Computed values

CoNiB2 (space group Amm2), (010) surface, 7.3 Å film / PET-OMat-S (machine-learned potential) / γ_surf 2.74 J/m²
SiSn (space group F-43m), neutral Li interstitial, 32-atom cell, Si-rich / r2SCAN (remark: doubtful: it includes the strain energy of another functional's geometry) / ΔEf 0.24 eV